Calculated properties

We ran B2GP-PLYP-D3(BJ)//ωB97X-D3(BJ) on the gas-phase dissociation Ta(NtBu)(NEt2)3 → Ta(NtBu)(NEt2)2 + NEt2 (remark: not checked against measurements) and found that its BDE at 0 K is 4.14 eV. When an O atom (bonded to 3 In and 1 Ga; 3.79 Å from the defect) at interstitial H (charge -1; as H on metal; nearest metals In at 1.8 Å, In at 1.9 Å, Ga at 2.7 Å, Ga at 3.2 Å and In at 3.4 Å) in a-InGaZnO (In:Ga:Zn = 2:2:1) is calculated with LAK on r²SCAN geometries (remark: such values missed their lab check; a learned potential made the glass; usually not the lowest form at this charge), the ¹⁷O C_Q is -3.17 MHz. When the first transition state in the aqueous cleavage of the In-N bond of [In(OH)3-NH2]⁻ (a cluster model of InN in an alkali) by HF2⁻ (3 further explicit waters, etchant at 1 mol/L, a path on which the metal first binds the new group; at this point: In-F forms) is calculated with ωB97M-V/SMD//B3LYP-D4 (remark: continuum solvation is poor at so high a charge), the In-N WBO (bond to leaving group) is 0.40, the IAO charge on the central In atom is 1.58 e, the leaving-nitrogen IAO charge is -0.83 e and the WBI of the forming In–F bond is 0.09. When an isolated Rh adatom on Rh(111) with 0.25 ML of Mo substituted into the surface layer is calculated with PBEsol (remark: the added element's arrangement is assumed), the d_min(adatom–Rh) at the saddle point of the lowest-energy hopping path is 2.41 Å, the transition-state height above the clean surface's topmost atom, for the lowest-barrier hop is 1.92 Å, the q_Bader at the saddle point of the easiest hop is -0.06 e and the abs(m_s) of the adatom from Hirshfeld partitioning, saddle point of the lowest-barrier hop is 0.00 Bohr magnetons. We ran RPBE//r²SCAN+rVV10 on the reaction Si3H8(g) → Si3H7* + H* (dissociative adsorption) at two bonded surface atoms (bare Si and bare Si) on (110)-oriented Si with an otherwise H-saturated surface (1.25 nm² surface cell) (remark: not checked against measurements) and found that its reactant adsorption energy (negative if bound) is 0.24 eV and its energy of reaction from isolated reactants to product is -1.47 eV. We ran RPBE on r²SCAN geometries on Cu at an Zr site in a-Ni50Zr50 (averaged over sites) (remark: not checked against measurements; a learned potential made the glass; only 1 site gave a value; sites were chosen for an easy hop of the host's atom) and found that its solute–vacancy binding energy for an adjacent Zr vacancy (positive = attraction) is -0.17 eV and its hopping barrier to a neighbouring vacant Zr site is 0.41 eV. We ran ωB97M-V without VV10//ωB97X-D3(BJ) on gaseous AlCl(NHMe) (name: chloro(methylamido)aluminium) and found that its dipole moment is 2.34 D. When rs-AlN with 16.7 cation% Ga (fully relaxed Al40Ga8N48 supercell, one special quasi-random structure) is calculated with HSE06 on r²SCAN+rVV10 geometries (remark: the same calculation in r2SCAN+rVV10 missed its lab check), the energy above the wurtzite phase is 426.9 meV per formula unit. When the reaction BC* → B* + C* on Ni/Si-terminated NiSi(111) is calculated with rev-vdW-DF2, the breaking B-C bond distance at the TS is 2.19 Å, the ν‡ (magnitude of the imaginary frequency, fixed slab) is 171 cm⁻¹, the net Bader charge of the adsorbate at the transition state is -2.65 e and the zero-point energy correction to the forward activation energy is -0.06 eV. When an osmium dopant on a gallium site in GaInO4Zn (P2/m) (ordered cations, spin moment of 2 μB in the +3 charge state and 1 μB in the +2 charge state) is calculated with DD-r²SCAN + one-dimensional multiphonon theory with HSE06 coupling (remark: the carrier changes its orbital on the way; from an extrapolated curve; other routes probably dominate; such values missed their lab check badly, and real capture can be far faster), the electron trapping cross-section at room temperature, direct multiphonon mechanism, trap charge +3 before capture is 5.8e-21 cm². We ran r²SCAN+rVV10 on MoOF4 adsorbed on a full inhibitor layer of bis(dimethylamino)dimethylsilane (bound by SiMe2(NMe2)2 → SiC4H12N* + C2H6N*; 1.3 per nm²) on bare W(110) (1.48 nm² cell) (remark: not checked against measurements) and found that its adsorption energy for molecular (undissociated) adsorption, negative if favourable is -1.73 eV. We ran HSE06 ΔSCF on r²SCAN+rVV10 geometries on a C atom (in C6H19N2Si, which has no bond to the surface; bonded to 3 H and N; C-N 1.46 Å) of reacted SiMe2(NMe2)2 (turned into C6H19N2Si (with H from the slab, with no bond to the surface)) on TiO2(001) (anatase, hydroxylated, terminal OH at 4.7 nm⁻²) (coverage = 0.78/nm2) (remark: its lab check passed, but had no case like this; the real surface's full reconstruction is left out; other products may be lower) and found that its C 1s core-electron binding energy (CEBE) from the adsorbate-free substrate's vacuum level on a scale anchored to one measured line is 291.18 eV. We ran r²SCAN+rVV10 on a selenium dopant on a tellurium site in 2H-MoTe2 (P63/mmc) and found that its net atomic charge of Se from Bader analysis, defect charge state 0 is -0.64 e. When the reaction Hf(CH3)2* + F* + CH4(g) → Hf(CH3)3* + HF(g) at a top Hf atom (originally bonded to 6 F) on HfOF2 (amorphous) (surface unit cell of 1.39 nm²) is calculated with r²SCAN+rVV10 (remark: not checked against measurements; one site of one small amorphous model), the reaction energy of the ligand's uptake is 2.67 eV. We ran transition-state theory on ωB97M-V//r²SCAN+rVV10 on H2 adsorbed on a full inhibitor layer of benzotriazole (bound by benzotriazole + NH2* → C6H4N3* + NH3; 3.4 per nm²) on a-Si3N4 with 4.3 NH2/nm² and 4.3 NH/nm² (supercell area 1.16 nm², p_gas = 10 Pa) (remark: r2SCAN+rVV10 missed its lab check on layers' densities and losses; one patch of a glass that a learned potential made; the slab has a lower form) and found that its common logarithm of the fraction of sites occupied by the intact molecule at equilibrium at 250 °C, disregarding reactions is -6.9. We ran ωB97M-V//PBE0-D3(BJ) on the gas-phase reaction MoOF4 + H2 → Mo(O)HF3 + HF (remark: not checked against measurements) and found that its reaction enthalpy ΔH_r at T = 298 K is 100.7 kJ/mol, its Gibbs free energy change of the reaction at 298 K and 1 bar is 89 kJ/mol, its Gibbs free energy change of the reaction at 500 K and 1 bar is 82 kJ/mol and its Gibbs free energy change of the reaction at 700 K and 1 bar is 75 kJ/mol. When the reaction Co* + 2 Cl* + 2 CH3CN(g) → Co vacancy + CoCl2(CH3CN)2(g) at a top Co atom (originally bonded to 5 Cl) on (10-14)-oriented CoCl2 surface (surface unit cell of 1.49 nm²) is calculated with ωB97M-V//r²SCAN+rVV10 (remark: not checked against measurements), the energy change of the overall reaction per etched atom is 1.51 eV. We ran optB88-vdW//rev-vdW-DF2 on the reaction RuCl(CO)3* → Ru(CO)3* + Cl* on Al-terminated RuAl(100) (remark: this method puts whole depositions too far uphill) and found that its ΔE_rxn (species adsorbed separately) is -1.36 eV. When Si–vacancy pair on the Ta sublattice in SiTa2 (I4/mcm) is calculated with RPBE + transition-state theory with r²SCAN vibrations (remark: the same calculation in r2SCAN missed its lab check on diffusion in compounds; a lower path may exist), the lg D of the migrating defect in the [001] direction (c axis), D in cm² s⁻¹, 300 °C is -29.1. We ran PW6B95-D3(BJ)//ωB97X-D3(BJ) on vapor-phase SiH2 insertion into a bond of TaI5 producing Ta(SiH2I)I4 (remark: the same calculation in ωB97M-V missed its lab check on transition metals' reaction enthalpies; the bond is only partly broken in the product) and found that its enthalpy change of the reaction at 298 K is -241.5 kJ/mol. We ran r²SCAN+rVV10 on antipolar orthorhombic (Pbca) HfO2 with Gd on 12.5% of the cation sites, Ce on 6.25% of the cation sites and compensating vacancies on 3.12% of the O sites (stress-free, one quasi-random Hf26Gd4Ce2O62 cell) and found that its effective coordination number of O is 3.4 and its average bond length of O is 2.155 Å. We ran PBEsol on Mg_3 cluster supported on a WSe2 monolayer (adsorption only, no surface reaction) (remark: the same calculation in r2SCAN+rVV10 missed its lab check; the program warned about an electronic state; the heaped form may be barely stable, or a saddle) and found that its energy of the heaped or upright form less the flat-lying form is 1.03 eV. When gaseous Hf(NMe2)(OH) (name: (dimethylamido)(hydroxo)hafnium) is calculated with ωB97M-V//ωB97X-D3(BJ), the ΔE_relax (cation, neutral geometry → cation geometry) is -0.32 eV. When an O atom (of a hydroxyl; neighbours In at 2.21 Å (which has 6 O), In at 2.33 Å (6 O), In at 2.44 Å (5 O); H at 1.005 Å; 1.01 Å from the defect) at interstitial H (charge +1; as a hydroxyl; nearest metals In at 2.5 Å, In at 2.6 Å, In at 2.7 Å, In at 2.7 Å and In at 3.0 Å) in a-InGaZnO (In:Ga:Zn = 5:1:3) is calculated with HSE06 on r²SCAN geometries (remark: such values missed their lab check; a learned potential made the glass), the ¹⁷O C_Q is -3.71 MHz and the EFG asymmetry parameter η is 0.47.